{"formula": "CuIr", "sg": "P4/mmm", "xc": "SevenNet-l3i5 (machine-learned potential)", "remark": "without LO-TO splitting", "ω_max(Γ) [cm-1]": 193}